Simulation summary

Q: What does r²SCAN give for Mo5RhPt2 (No. 156) (with the lattice vectors of Ru5RhPt2)?
A: The calculated band-gap energy is 0.00 eV.

Q: What does GFN1-xTB (tight binding) give for PbGe2Si5 (No. 25) (ε_[001] = +1.2%, uniaxial)?
A: The elastic strain energy is 0.732 meV atom⁻¹ and the σ_uniaxial (tensile > 0) is 0.787 GPa.